PdGa5 (I4/mcm), neutral Ga vacancy (10-fold site), 48-atom cell, Ga-rich
functional: DFT-PBEsol
remark: doubtful
defect formation energy: 0.48 eV

RuNiGe4 (R-3m), neutral Ni vacancy, 24-atom cell, from the pure elements
functional: DFT-r2SCAN
remark: doubtful: it includes the strain energy of another functional's geometry
defect formation energy: 1.51 eV

CrAu7 (Fm-3m), neutral Au-on-Cr antisite, 32-atom cell, Cr-rich
functional: DFT-r2SCAN
remark: doubtful: it includes the strain energy of another functional's geometry
defect formation energy: 0.06 eV

orthorhombic MgAl2O4 (Imma, #74), neutral magnesium on the aluminum site (4-fold site), 28-atom cell, from the pure elements
functional: SevenNet-0 (machine-learned potential)
defect formation energy: 2.83 eV

zinc-blende AlAs (F-43m, #216), neutral vacant aluminum site, 54-atom cell, As-rich
functional: MACE-MPA-0 (machine-learned potential)
defect formation energy: 2.32 eV

MoSi4C5 (P3m1), neutral Mo vacancy, 40-atom cell, from the pure elements
functional: DFT-r2SCAN
defect formation energy: 2.47 eV

trigonal TiSnS2Se2 (P3m1, #156), neutral vacant selenium site (site 1 of 2), 24-atom cell, from the pure elements
functional: MACE-MPA-0 (machine-learned potential)
remark: doubtful: it includes the strain energy of another functional's geometry
defect formation energy: 1.81 eV

hexagonal MoNbN2 (P-6m2, #187), neutral vacant molybdenum site, 36-atom cell, from the pure elements
functional: DFT-PBE
defect formation energy: -1.72 eV

L1₁-ordered PtCu, neutral vacant copper site, 32-atom cell, Cu-rich
functional: MACE-MPA-0 (machine-learned potential)
defect formation energy: 1.07 eV

trigonal TaSSe (P3m1, #156), neutral vacant tantalum site (site 4 of 4), 36-atom cell, from the pure elements
functional: vdW-DF
remark: doubtful: it includes the strain energy of another functional's geometry
defect formation energy: 3.52 eV

zinc-blende InP (F-43m), neutral P-on-In antisite, 32-atom cell, In-rich
functional: PET-OMat-S+D3(BJ) (machine-learned potential)
defect formation energy: 2.35 eV

monoclinic ordered Hf0.5Ti0.5O2 (Pc, #7), neutral hydrogen in an interstitial position, 24-atom cell, from the pure elements
functional: DFT-r2SCAN
defect formation energy: 1.14 eV